First-principles data

According to DFT (r2SCAN), a (001)-oriented ZnCo surface (space group C2221) has a specific surface energy of 1.78 J/m2.

At the DFT (r2SCAN) level, a (01-11)-oriented Be2Ni2Si surface (space group P3m1) (nonmagnetic calculation) shows a specific surface energy of 2.08 J/m2.

According to DFT (r2SCAN), a (10-13)-oriented CuThPSe surface (space group P3m1) (remark: may be polar) has a specific surface energy of 0.55 J/m2.

At the r2SCAN+rVV10 level, a (11-20)-oriented MgSb2I2 surface (space group R3m) shows a specific surface energy of 0.47 J/m2.

At the r2SCAN+U level, a (101)-oriented trirutile-type NiSb2O6 surface shows a specific surface energy of 1.59 J/m2.

According to DFT (r2SCAN), a (11-23)-oriented SnMg6Ca3GeSi3 surface (space group P63) (remark: may be polar) has a specific surface energy of 0.91 J/m2.

According to DFT (r2SCAN), the (11-20) surface of Zr6RuAl2 (space group P-62m) has a specific surface energy of 1.78 J/m2.

According to DFT (r2SCAN), a (20-21)-oriented ReB3 surface (space group P-6m2) has a specific surface energy of 3.40 J/m2.